Computed values

According to transition-state theory on rev-vdW-DF2//r2SCAN+rVV10, the reaction O-H* + Ru(dmbd)(CO)3 → O-Ru(CO)3(dmbd·H)* (Ru(dmbd)(CO)3 = tricarbonyl(2,3-dimethylbutadiene)ruthenium) at a full inhibitor layer of acetic acid (bound by AcOH + OH* → C2H3O2* + H2O; 3.4 per nm²) on OH-terminated amorphous SiO2 (4.1 OH nm⁻²) (1.45 nm² periodic slab, gas held at 10 Pa) (remark: not checked against measurements; one patch of a glass that a learned potential made; the slab has a lower form; with estimated vibrations) has a log10 of the site-normalised net rate (s⁻¹) at 150 °C, parallel reactions not considered of -26.5, a log10 of the site-normalised net rate (s⁻¹) at 250 °C, parallel reactions not considered of -21.6 and a log10 of the site-normalised net rate (s⁻¹) at 350 °C, parallel reactions not considered of -18.2.
At the transition-state theory on r2SCAN+rVV10 level, the reaction O-[C3H9Si]* + MoO2Cl2 → O-MoOCl2(O[C3H9Si])* at a full inhibitor layer of (dimethylamino)trimethylsilane (bound by SiMe3(NMe2) + H* → SiC3H9* + C2H7N; 2.5 per nm²) on amorphous HfO2 with 6.7 OH per nm² (1.19 nm² cell, gas at 10 Pa) (remark: not checked against measurements; an unconfirmed saddle; one patch of a glass that a learned potential made; the product can fall back, so it assumes a further step that takes 1 s; with estimated vibrations) shows a log10 of the site-normalised net rate (s⁻¹) at 250 °C, parallel reactions not considered of -4.4, a log10 of the site-normalised net rate (s⁻¹) at 400 °C, parallel reactions not considered of -6.3 and a log10 of the site-normalised net rate (s⁻¹) at 550 °C, parallel reactions not considered of -7.7.
According to transition-state theory on rev-vdW-DF2//r2SCAN+rVV10, the reaction Hf(NEtMe)4 → HfC12H32N4* (in which the surface's N-Si bond parts; Hf(NEtMe)4 = tetrakis(ethylmethylamido)hafnium) on amorphous Si3N4 with 4.3×10¹⁴ cm⁻² NH2 and 4.3×10¹⁴ cm⁻² NH (2.33 nm² periodic slab, gas held at 10 Pa) (remark: this method missed its lab check on sticking probabilities; its edge-sharing tetrahedra may be unusually reactive; one patch of a glass that a learned potential made; other bonds change too; the slab has a lower form; with estimated vibrations) has a log10 of the site-normalised net rate (s⁻¹) at 150 °C, parallel reactions not considered of -10.2, a log10 of the site-normalised net rate (s⁻¹) at 250 °C, parallel reactions not considered of -9.2, a log10 of the site-normalised net rate (s⁻¹) at 350 °C, parallel reactions not considered of -8.5 and a log10 of the site-normalised net rate (s⁻¹) at 450 °C, parallel reactions not considered of -8.0.
At the transition-state theory on optB88-vdW//r2SCAN+rVV10 level, the reaction TiCl4 → TiCl3* + Cl* on bare Ru(0001) (1.01 nm² cell, gas at 10 Pa) (remark: r2SCAN+rVV10 missed its lab check on sticking probabilities; a higher saddle may lie on the way; other bonds change too; the product can fall back, so it assumes a further step that takes 1 s) shows a log10 of the site-normalised net rate (s⁻¹) at 150 °C, parallel reactions not considered of 1.1, a log10 of the site-normalised net rate (s⁻¹) at 250 °C, parallel reactions not considered of 1.0, a log10 of the site-normalised net rate (s⁻¹) at 350 °C, parallel reactions not considered of 0.9 and a log10 of the site-normalised net rate (s⁻¹) at 450 °C, parallel reactions not considered of 0.9.
According to transition-state theory on optB88-vdW//r2SCAN+rVV10, the reaction SiMe3(NMe2) → C5H14NSi* + H* (by C-H scission; SiMe3(NMe2) = (dimethylamino)trimethylsilane) on W (110), bare (1.13 nm² periodic slab, gas held at 10 Pa) (remark: r2SCAN+rVV10 missed its lab check on sticking probabilities; assumes that the H is carried off) has a log10 of the site-normalised net rate (s⁻¹) at 150 °C, parallel reactions not considered of 4.4, a log10 of the site-normalised net rate (s⁻¹) at 250 °C, parallel reactions not considered of 4.2, a log10 of the site-normalised net rate (s⁻¹) at 350 °C, parallel reactions not considered of 3.4 and a log10 of the site-normalised net rate (s⁻¹) at 450 °C, parallel reactions not considered of 2.7.
According to transition-state theory on r2SCAN+rVV10, the reaction CH3S* + H* → MeSH at a full inhibitor layer of methanethiol (bound by MeSH + OH* → CH3S* + H2O; 4.5 per nm²) on OH-terminated amorphous Al2O3 (7.2 OH nm⁻²) (simulation cell cross-section 1.11 nm²) (remark: this method missed its lab check on layers' densities and losses; an unconfirmed saddle; one patch of a glass that a learned potential made; the slab has a lower form; with estimated vibrations) has a log10 of the site-normalised net rate (s⁻¹) at 150 °C, parallel reactions not considered of -3.4, a log10 of the site-normalised net rate (s⁻¹) at 250 °C, parallel reactions not considered of 0.5, a log10 of the site-normalised net rate (s⁻¹) at 350 °C, parallel reactions not considered of 3.1 and a log10 of the site-normalised net rate (s⁻¹) at 450 °C, parallel reactions not considered of 5.0.